First-principles data

| Crystal | Space group | Case | Method | Remark | Result |
|---|---|---|---|---|---|
| AgBiSF2 | Cmcm | (110) surface, 11.0 Å film | HSE06 | doubtful: the cells may differ in a second way, such as a distortion that only some of them made, so their differences needn't come from the stated change | computed bandgap energy 3.8 eV |
| cubic In3Se4 | Fd-3m, #227 | - | r2SCAN | - | volume per atom 28 Å3/atom |